DFT results

r2SCAN predicts that monoclinic SrTaF7 (space group P21/m, No. 11) has a cell volume per atom of 13.1 Å³/atom.

r2SCAN gives rhombohedral Cs2Zn3Al3P6 (space group R32, No. 155) a cell volume per atom of 22.6 Å³/atom.

PBE gives monoclinic Cu2Ta3S6 (space group Cm, No. 8) a cell volume per atom of 17.7 Å³/atom.

r2SCAN+rVV10 gives tetragonal Zn2BeMoN4 (space group I-4, No. 82) a cell volume per atom of 10.8 Å³/atom.

r2SCAN+U gives triclinic Fe5Ti3O12 (space group P1, No. 1) a cell volume per atom of 10.5 Å³/atom.

r2SCAN gives hexagonal TiTaN2 (space group P63/mmc, No. 194) a cell volume per atom of 10.1 Å³/atom.

r2SCAN gives hexagonal BaCaCu (space group P63/mmc, No. 194) a cell volume per atom of 37.9 Å³/atom.

HSEsol gives MgAl2Se4 (space group P3m1) a cell volume per atom of 22.6 Å³/atom.

r2SCAN gives Pd3Cu4Be8 (space group I4/mmm) a cell volume per atom of 10.2 Å³/atom.

r2SCAN+rVV10 gives Bi3InSn2Se8 (space group C2/m) a cell volume per atom of 28.3 Å³/atom.

r2SCAN+U gives tetragonal RbKMo2F6 (space group I4/mmm, No. 139) a cell volume per atom of 18.4 Å³/atom.

PBE gives orthorhombic TaCoB (space group Pnma, No. 62) a cell volume per atom of 10.9 Å³/atom.